Simulation summary

RPBE predicts that grain-boundary F in fcc Rh, S11 (113)[1-10] symmetric tilt boundary (solute coverage of one atom per 0.84 nm²) (remark: the same calculation in r2SCAN missed its lab check) has a segregation energy from a substitutional site in bulk Rh (negative if bound) (most stable site) of -0.74 eV.